Simulation summary

amorphous form of InGaZnO4, In atom (neighbours O at 2.10, 2.10, 2.12, 2.15 and 2.18 Å; nearest metal In at 3.19 Å; 4.06 Å from the defect) at interstitial H (charge 0; as H on metal; nearest metals Zn at 2.0 Å, Ga at 2.5 Å, Zn at 2.6 Å, Ga at 2.8 Å and Ga at 3.2 Å) / HSE06 on r2SCAN geometries (remark: a learned potential made the glass; the structure isn't a minimum in HSE06; this form is never the stable one in HSE06) / local s spin magnetization inside the PAW sphere: 0.002 electrons / p-projected spin density integrated over the atomic PAW sphere: 0.004 electrons / on-site d spin population (PAW sphere): 0.003 electrons
In-Ga-Zn oxide (amorphous, 1:3:6 metal atomic ratio), Ga atom (neighbours O at 1.82, 1.82 and 1.86 Å; nearest metal Ga at 2.63 Å; 2.13 Å from the defect) at an O vacancy (charge +1; the missing O was bonded to 2 Ga and 1 Zn; nearest metals Ga at 1.1 Å, Ga at 2.1 Å, Zn at 2.4 Å, Zn at 3.1 Å and Zn at 3.6 Å) / r²SCAN (remark: a learned potential made the glass; this form is never the stable one in HSE06) / local s spin magnetization inside the PAW sphere: 0.038 electrons / p-projected spin density integrated over the atomic PAW sphere: 0.085 electrons / on-site d spin population (PAW sphere): 0.019 electrons